First-principles data

According to LDA, wurtzite ZnO ((0001) film at 0% biaxial strain) (remark: not checked against measurements) has an electromechanical coupling kt² of 7.5 %. According to LDA, wurtzite-type GaN with Sc substituting 41.7% of the cations in c-axis-oriented columns (Ga28Sc20N48 supercell, zero stress) (remark: not checked against measurements) has an electromechanical coupling kt² of 13.9 %. At the PBEsol level, wurtzite ZnO with Ti on 2.08% of the cation sites and compensating vacancies on 2.08% of the cation sites (stress-free, one quasi-random Zn46TiO48 cell) (remark: not checked against measurements) shows an electromechanical coupling kt² of 6.8 %. At the r²SCAN+rVV10 level, Mg/Hf co-substituted wurtzite AlN with cation-site fractions of 16.7% Mg and 16.7% Hf ((0001) film, in-plane biaxial strain +2%, a single quasi-random Al32Mg8Hf8N48 configuration) (remark: this method missed its lab check) shows an electromechanical coupling kt² of 31.2 %.